r2SCAN+rVV10 gives IrSbP (Pbca) a volume of 18.3 Å³/atom.
DFT-LDA predicts that TaS (P-6m2, #187) (compare: mixture) has a calculated band gap in LDA of 0.00 eV.
r2SCAN meta-GGA predicts that a neutral Be vacancy in CdBeTe2 (I-42d) (Be-rich) has a formation energy of 2.49 eV.
r2SCAN+rVV10 predicts that the (10-12) surface of LiNiBi (P63/mmc) (no spin) has a surface energy of 0.65 J/m2.
r2SCAN+U gives rhombohedral perovskite HgTiO3 (R-3c, #167) a bulk modulus of 204 GPa.
r2SCAN meta-GGA predicts that the (221) surface of Ca3Pt2 (P4/mbm) has a work function of 2.92 eV.
r2SCAN, against HSE06's band edges gives a H interstitial defect in ordered BeSiSb0.5As1.5 (Pmma, #51) a formation energy of interstitial H⁺ at the valence-band top of 1.74 eV.
r2SCAN+rVV10 predicts that BaO2 (Pa-3, #205) has a density of 5.00 g/cm³, an energy above competing phases of 213 meV/atom and a cohesive energy of 4.60 eV/atom. Measurements on BaO2 (tetragonal, I4/mmm) find a density of 5.43 g/cm³.
r2SCAN meta-GGA gives pyrochlore Y2Ge2O7 (Fd-3m) a density of 5.93 g/cm³, an energy above competing phases of -48 meV/atom and a cohesive energy of 6.12 eV/atom.
r2SCAN+rVV10 predicts that CsRbAuTl2In4 (P4/nmm) has a formation energy of -0.23 eV/atom.
r2SCAN meta-GGA predicts that Li7Nb9O18 (Cm, #8) has a formation energy of -2.59 eV/atom.
r2SCAN meta-GGA predicts that cubic Laves phase TaCr2 has a shear modulus of 84 GPa and a Young's modulus of 228 GPa.
r2SCAN meta-GGA predicts that PmB4 (P4/mbm) (remark: 4f moments left out) has a net magnetic moment of 0.00 μB/atom.
r2SCAN meta-GGA gives Ti2Co2GeTe (P-4m2, #115) a density of 7.32 g/cm³, an energy above competing phases of 21 meV/atom and a cohesive energy of 4.77 eV/atom.
r2SCAN meta-GGA gives RbZnGaSb2O8 (P42/m, #84) a density of 6.02 g/cm³, an energy above competing phases of 16 meV/atom and a cohesive energy of 4.28 eV/atom.
r2SCAN meta-GGA predicts that the (100) facet of ordered IrGe0.5Si0.5 (P21/c, #14) has a work function of 4.75 eV.
r2SCAN+rVV10 predicts that Li3InSe2Cl2 (P-4m2, #115) has a density of 3.30 g/cm³, an energy above competing phases of 23 meV/atom and a cohesive energy of 3.50 eV/atom.
r2SCAN meta-GGA gives Cr2VMo2O12 (Pbcn, #60) a formation energy of -2.21 eV/atom.
r2SCAN meta-GGA gives Ni8Pt (I4/mmm, #139) a volume of 11.1 Å³/atom.
r2SCAN+rVV10 gives Bi12MoSb11Te36 (P1, #1) (remark: the magnetic order is undecided) a net magnetic moment of 0.05 μB/atom.
r2SCAN+rVV10 predicts that the (100) facet of Cs2Cd3S4 (Pnma, #62) (remark: may be polar) has a surface energy of 0.59 J/m2.
r2SCAN+rVV10 gives Mg2ZrN2 (P-3m1) a volume of 13.6 Å³/atom.
r2SCAN meta-GGA gives Y12MgCo35B24 (Cmmm, #65) a formation energy of -0.37 eV/atom.
r2SCAN+rVV10 predicts that CsPb10ScHfO24 (Cm) has a formation energy of -1.43 eV/atom.
r2SCAN+rVV10 predicts that the (100) facet of Th4Ge3Bi (I4/mmm, #139) has a work function of 3.73 eV.
r2SCANh gives InRe3N6 (P6322) a calculated least direct gap of 1.13 eV, a calculated band gap with spin-orbit coupling of 1.11 eV, a density of 10.77 g/cm³ and an energy above competing phases of -69 meV/atom.
r2SCAN meta-GGA gives Co47BeSi23B (Pm, #6) a formation energy of -0.30 eV/atom.
r2SCAN meta-GGA predicts that Si2C (I-42d) has a volume of 14.1 Å³/atom.
r2SCAN meta-GGA gives GdIn3Ga8F36 (P3) a bulk modulus of 38 GPa.
r2SCAN meta-GGA predicts that the (011) facet of LiLa2SbO6 (P21/c, #14) has a surface energy of 0.96 J/m2.
RPBE predicts that the (10-13) surface of Ti2BN (P-3m1) has an adsorption energy of H by RPBE of -0.75 eV.
r2SCAN+rVV10 gives K4FeSb3S8 (P-1, #2) a bulk modulus of 19 GPa.